First-principles data

1. F_O in low-density a-InGaZnO<sub>4</sub> (5.53 g/cm³), charge state +1, fluoride ion, bond lengths F–Ga 1.88 Å and F–Zn 2.04 Å: r²SCAN (remark: a learned potential made the glass) maximum harmonic wavenumber ν̃_max of the defect atoms, host held fixed 452 cm⁻¹, Bader charge on that F atom -0.78 e